DFT results

formula; space group; system; theory; remark; result
bare GaAs(110) following chlorine adsorption, 11.8 × 10¹⁴ cm⁻² Cl added; -; reaction HCl(g) → Cl(surface) + 1/2 H2(g), 1.35 nm² slab cell; r2SCAN+rVV10; "this method missed its lab check on metals; a rebuilt layer, which a real surface needn't reach"; average ΔE of reaction over the coverage range from zero to the present coverage -0.68 eV
transition state in the aqueous cleavage of the Ga-O bond of Ga(OH)2(H2O)-OSi(OH)3 (a cluster model of a silicate of Ga) by acid hydrolysis with H3O⁺; -; "3 further explicit waters, etchant at 1 mol/L, hydrolysis; at this point: Ga-O breaks"; B3LYP-D4/C-PCM; -; "d(Ga–O) for the bond to the leaving group 2.650 Å; magnitude of the imaginary frequency ν‡ 55 1/cm"
bare cubic TaN(100), distorted; -; "F atom (in F6Mo; bonded to Mo, and to Ta of the surface; one of 4 alike) of reacted MoF6 (split into F5Mo (on N and Ta) and F (on Ta)), coverage 0.65 per nm²"; r2SCAN ΔSCF on r2SCAN+rVV10 geometries; "not checked against measurements; the thin slab distorts; the surface is metastable, as it has a lower form; the slab is probably too thin, so it may be 0.4 eV off; other products may be lower"; "ΔEB(F 1s) relative to Mo-bonded F in MoF6 gas with the surface's pre-adsorption work function added -5.13 eV; F 1s XPS shift due to initial-state effects, relative to Mo-bound F in MoF6 vapor, after adding the work function of the surface without adsorbate -2.89 eV; final-state relaxation contribution to the F 1s chemical shift from fluorine bonded to molybdenum in the free MoF6 molecule, vacuum-referenced by adding the adsorbate-free surface's work function -2.24 eV"
β-gallium oxide; -; substitutional carbon impurity at the oxygen site complexed with a substitutional nitrogen impurity at the oxygen site (C_O–N_O), charge 0, spin 1/2, on the O site with 3 Ga at a mean 1.87 Å and the O site with 3 Ga at a mean 1.87 Å, about Cs symmetry, nucleus: Ga with 5 O at 1.95 to 2.21 Å and 1 C at 2.01 Å, 2.01 Å from the atom with the most spin; r2SCAN on HSE06 geometries; "this charge is never the stable one; the isotropic part lacks core polarization; in a test radical the isotropic part was over 25% off the all-electron value"; "gallium-69 contact hyperfine constant -134 MHz; anisotropic part (A∥ − a_iso)/2 of the ⁶⁹Ga hyperfine interaction 1.93 MHz"
amorphous InGaZnO4 generated with a cooling rate of 270 K/ps; -; "O atom (bonded to 1 In and 2 Ga; 2.91 Å from the defect) at an O vacancy holding two H (charge +2; as one H on metal and a hydroxyl; the missing O was bonded to 2 In and 2 Ga; nearest metals Ga at 1.8 Å, In at 2.0 Å, Ga at 2.4 Å, In at 2.6 Å and In at 3.7 Å)"; HSE06 on r2SCAN geometries; "such values missed their lab check; a learned potential made the glass"; ¹⁷O quadrupole coupling constant (C_Q) 5.33 MHz
clean (100)-oriented TiN surface; -; "reaction HfCl4 → HfCl3* + Cl* at a full inhibitor layer of butanethiol (bound by BuSH → C4H9S* + ½ H2; 5.6 per nm²), surface cell area 1.78 nm², p = 10 Pa"; transition-state theory on r2SCAN+rVV10; "not checked against measurements; from a constrained structure, not a true saddle; other bonds change too; the inhibitors move aside, over an unknown barrier; the reference layer relaxed to a lower form; the top may be a constrained point on the way into the layer; with estimated vibrations"; "base-10 logarithm of the per-site net rate in s⁻¹ at 150 °C, assuming no competing reactions -27.4; base-10 logarithm of the per-site net rate in s⁻¹ at 250 °C, assuming no competing reactions -22.4; base-10 logarithm of the per-site net rate in s⁻¹ at 350 °C, assuming no competing reactions -19.0"
a-HfO2 functionalized with OH at 6.7 groups/nm²; -; "C atom (bonded to H and 2 C; one of 5 alike) of intact adsorbed benzaldehyde, coverage 0.84 × 10¹⁴ cm⁻²"; r2SCAN ΔSCF on r2SCAN+rVV10 geometries; "not checked against measurements; one small patch, and a learned potential made the glass; less sure, as electrons probably drifted into a level that the hole pulls down"; "core-level C 1s binding-energy shift (relative to C bonded to H and 2 C in gaseous benzaldehyde, 1.38 and 1.40 Å from its heavy neighbours) -0.63 eV; final-state (screening) part of the C 1s shift (relative to C bonded to H and 2 C in gaseous benzaldehyde, 1.38 and 1.40 Å from its heavy neighbours) -1.13 eV"
hafnium nitride; Fm-3m; cobalt diffusion via vacancies, substituting for N, as a complex with a vacant N site; HSE06 on r2SCAN geometries; "not checked against measurements; a hybrid on so coarse a k-mesh is unreliable in a metal; activation energies built on it missed their lab check"; "Em (3D) 3.01 eV; E_saddle,max (solute hops) − E_min (solute–vacancy pair) 3.01 eV"
bare Pt(111) surface; -; "reaction [C5H6O2]H* + MoO2Cl2 → [C5H6O2]MoOCl2(OH)* at a full inhibitor layer of acetylacetone (enol) (bound by Hacac → C5H7O2* + ½ H2; 2.4 per nm²), in-plane cell area 1.67 nm²"; optB88-vdW//r2SCAN+rVV10; not checked against measurements; "TS energy relative to separated reactants -0.08 eV; barrier height measured from the adsorbed state 0.71 eV; reaction energy to the adsorbed products, relative to the separated reactants -0.89 eV"
ZrO2 (polar orthorhombic, No. 29) doped with Al and W on 6.25% and 3.12% of the cation sites respectively; -; unstressed, disorder represented by a single Zr29Al2WO64 quasirandom cell; HSE06; not checked against measurements; "lattice parameter a 5.309 Å; lattice constant b 5.025 Å; unit-cell dimension along the c axis 5.068 Å"
a-Al2O3 functionalized with OH at 7.2 groups/nm²; -; "C atom (in C12H33HfN4; bonded to 3 H and N; one of 4 alike) of reacted Hf(NEtMe)4 (turned into C12H33HfN4 (with H from the slab, on O)), coverage 0.45 × 10¹⁴ cm⁻²"; r2SCAN+rVV10; "one small patch, and a learned potential made the glass; the surface is metastable, as it has a lower form; other products may be lower"; "smallest bond length d(C–H) 1.09 Å; maximum bond distance r_max(C–H) 1.10 Å; carbon–nitrogen bond length 1.45 Å; vertical distance above the highest heavy atom of the adsorbate-free surface 1.1 Å"
the gas-phase reaction InMe2(NHMe) → InMe2 + NHMe; -; -; PBE0-D3(BJ); not checked against measurements; "ΔH_diss(298 K) of the bond 273.6 kJ/mol; reaction entropy at 298 K and 1 bar 172 J/(mol K)"
the (302)[010] symmetric tilt grain boundary in rutile SnO2; -; -; r2SCAN; "not checked against measurements; a lower structure may exist"; work of separation 1.69 J m⁻²
gas-phase dissociation GaHMeCl⁺ → GaMeCl⁺ + H; -; -; ωB97M-V//ωB97X-D3(BJ); not checked against measurements; energy change on dissociation at 0 K 0.48 eV
non-crystalline In-Zn oxide of metal composition In:Zn = 2:1; -; "H atom (neighbours In at 1.82 Å (which has 5 O), In at 2.28 Å (4 O); nearest O at 2.51 and 2.68 Å) at an O vacancy holding two H (charge 0; as two H on metals; the missing O was bonded to 4 In; nearest metals In at 2.1 Å, In at 2.2 Å, In at 2.7 Å, In at 3.0 Å and In at 3.5 Å)"; HSE06 on r2SCAN geometries; "such values missed their lab check, which had only other elements; a learned potential made the glass; the structure isn't a minimum in HSE06"; "C_Q (e²qQ/h) of ²H 0.050 MHz; asymmetry parameter of the nuclear quadrupole interaction 0.09"
amorphous Al2O3 with one added La atom; -; Fermi level at the middle of the band gap; r2SCAN+rVV10 on r2SCAN geometries; "not checked against measurements; a learned potential made the glass"; stable charge state q 3 e
amorphous hydrogenated silicon carbonitride (a-SiCN:H) containing 21 at.% hydrogen (Si46N32C26H28 model); -; one triplet O2 molecule, at rest in the lowest-energy site of one cell, centered 2.18 Å from the nearest atom of the pristine glass, shortest contact O–H 2.04 Å; r2SCAN+rVV10; "the glass is a bond-switching model; the search can miss sites where the gas takes an electron or reacts; for the intact gas, which may also react with the glass; the gas is partly an ion, which semilocal DFT favours; some of the gas's spin passes to the glass; another electronic state may be lower"; "q_Bader(molecule) -0.53 e; ratio of the molecule's spin magnetic moment to its gas-phase value 0.70; intramolecular bond distance 1.295 Å; greatest distance moved by any atom of the glass 0.24 Å; E_strain (glass) 0.22 eV"
loss of one H atom from adsorbed CH3CH2CH3 to the Co(0001) surface, leaving CH3CH2CH2* and H*; -; -; RPBE//rev-vdW-DF2; the reactant is unbound in this method, so this means little; ETS − EIS, with the adsorbed reactant as initial state 1.21 eV
splitting of surface-bound C2H4 into 2 surface-bound CH2 fragments on silicon-terminated Mo3Si(110); -; -; rev-vdW-DF2; this method missed its lab check; "ETS − EIS, with the adsorbed reactant as initial state 0.91 eV; TS energy vs. gas-phase reactant 0.10 eV"
monoclinic P21/c Hf0.5Zr0.5O2 with 6.25% cation-site Sc doping and 1.56% of O sites vacant for charge compensation; -; coherent with the (111) plane of the polar phase at +2% biaxial strain, in its own most stable orientation, one SQS supercell (Hf15Zr15Sc2O63); HSE06 on r2SCAN+rVV10 geometries; not checked against measurements; "HOMO energy relative to the polar Pca2_1 film, anion-aligned -0.21 eV; CBO with respect to the polar Pca21 film, aligned at the anions -0.12 eV"
β-Si3N4(0001) with a mixed termination of Si-H at 6.0 nm⁻² and NH at 6.0 nm⁻²; -; reaction RuO4 → RuO4(H)* (in which the surface's Si-H bond parts, with what it took from the surface in brackets), in-plane cell area 1.50 nm²; r2SCAN+rVV10; not checked against measurements; reaction energy to the adsorbed products, relative to the separated reactants -3.29 eV
gas-phase reaction Hf(CH3O)3Cp + Si(NH2)4 → Hf(CH3O)2(NH2)Cp + Si(NH2)3(OCH3); -; "second reactant: a molecular model of an amino group; surface modeled: silicon nitride"; transition-state theory with Eckart tunneling on ωB97M-V//ωB97X-D3(BJ); "not checked against measurements; another of the model's groups binds in the highest saddle, which may lie too low; overstated, as the saddle lies below the reactants"; "common logarithm of the limiting high-pressure reaction probability per collision at 100 °C -5.6; common logarithm of the limiting high-pressure reaction probability per collision at 200 °C -6.1; common logarithm of the limiting high-pressure reaction probability per collision at 300 °C -6.3; common logarithm of the limiting high-pressure reaction probability per collision at 400 °C -6.4"
low-cristobalite SiO2(101) (single-silanol coverage: 4.9 nm⁻²); -; "band of the Si-O stretch of OH bonded to Si (mixed with the motion of the slab's own bonds; one mode per cell) at the reacting site before the step O-HfCl3* + H2O → O-HfCl2(OH)* + HCl (earlier: HfCl4 binds at O-H and loses Cl as HCl), 1.6 nm² per periodic cell"; rev-vdW-DF2; -; average length of the bonds undergoing the stretching vibration 1.647 Å
MgO (B1) Σ3(11-1)/(-1-15)[1-10] ATGB; -; -; r2SCAN; -; "distance of closest approach between Mg atoms 2.73 Å; min. Mg–O distance, d_min 1.89 Å; distance of closest approach between O atoms 2.77 Å"
the reaction CH3CH2CH2* → CH3CHCH2* + H* on Al-terminated θ-CuAl2(001); -; -; rev-vdW-DF2; -; "stretched C-H bond length in the TS geometry (bond breaking) 1.96 Å; magnitude of the imaginary frequency at the transition state in the rigid-slab approximation 218 1/cm; net adsorbate charge at the transition state from Bader analysis -0.86 e; zero-point vibrational energy correction to the forward reaction barrier -0.17 eV"
Y–Sc co-doped polar o-phase ZrO2 (Pca2_1) with Y on 3.12% and Sc on 3.12% of cation sites, compensated by vacancies on 1.56% of O sites; -; zero stress, single Zr30YScO63 SQS, lowest-energy unconstrained switching path found, 32 f.u. reversed; HSE06 on r2SCAN+rVV10 geometries; not checked against measurements; ferroelectric switching barrier 27.9 meV per formula unit
CH3F on the Ni/Si-terminated NiSi(010) surface (b < a < c setting); -; -; r2SCAN+rVV10//rev-vdW-DF2; the same calculation in rev-vdW-DF2 missed its lab check; "adsorption energy E_ads (negative = bound) -0.28 eV; formation energy relative to CH4(g), HF(g) and H2(g) 0.92 eV"
4H-SiC; P63mc; Gd on Si's site, on the 2a site with 4 C neighbours at a mean 1.88 Å; DD-RSH-CAM; this method missed its lab check on levels; PL band width W(300 K) for electron capture by the 0 state 0.48 eV
aluminum nitride; -; substitutional oxygen impurity at the nitrogen site complexed with a nitrogen vacancy (O_N–V_N), most stable configuration of each charge state; DD-r2SCAN; "the pair may not be bound; not checked against measurements"; "Ω_rel for q = +2 with EF at the valence-band maximum -0.8 Å3; relaxation volume in charge state +2 with the Fermi level at the conduction band minimum 13.3 Å3; ∂E^f/∂ε_biax, (001) plane, tensile ε > 0, q = +2, EF = VBM 199 meV/%; strain derivative of the defect formation energy for uniaxial stress along [100] (tensile strain positive), charge state +2, EF at the VBM, minimum over defect orientations 64 meV/%; max ∂E_form/∂ε for [100] uniaxial stress, tension positive, maximum taken over orientations, charge state q = +2, εF = VBM 80 meV/%"
zinc-blende BP; F-43m; Zr on B's site, with the pure elements as reservoirs; rev-vdW-DF2 with HSE06 band edges; "not converged with the cell's size; not checked against measurements"; "defect formation energy E^f for a mid-gap Fermi level 4.63 eV; lowest-formation-energy charge state at midgap 1 e"
interstitial carbon impurity at the Σ3 (111)[1-10] symmetric tilt grain boundary in body-centered cubic tungsten; -; 0 K tensile test normal to the grain boundary with no lateral cell relaxation, one C atom for every 0.17 nm² of boundary, 30-site bicrystal model measuring 4.5 Å in its narrowest direction with a boundary every 14 Å, original gauge length for strain taken as the clean bicrystal's length; r2SCAN; a rearranged structure's, as it gave way in part first, so it may depend much on the loading steps; "distance between the C-W neighbours that the load stretches most (at the highest stress) 3.88 Å; radius of the largest void, to the nearest nucleus (at the highest stress) 2.4 Å; largest lateral slip between neighbouring atoms (at the highest stress) 1.4 Å"
otherwise H-covered Si(001) with a (2×1) reconstruction; -; "reaction SiH2Cl2(g) → SiHCl2* + H* (dissociative adsorption; SiHCl2 goes to the Ge atom and H to the Si atom) at the two atoms of one dimer (bare Si and bare Ge), in-plane supercell area 2.36 nm²"; transition-state theory on ωB97M-V//r2SCAN+rVV10; r2SCAN+rVV10 missed its lab check on barriers; "decadic logarithm of the rate per available site in 1/s, from the gas phase over the barrier, at 1 Torr and 400 °C 1.8; decadic logarithm of the rate per available site in 1/s, from the gas phase over the barrier, at 1 Torr and 600 °C 1.7; decadic logarithm of the rate per available site in 1/s, from the gas phase over the barrier, at 1 Torr and 800 °C 1.7; decadic logarithm of the rate per available site in 1/s, from the gas phase over the barrier, at 1 Torr and 1000 °C 1.7; lg(k/s⁻¹), adsorbed state → TS, at 400 °C 10.0; lg(k/s⁻¹), adsorbed state → TS, at 600 °C 10.5"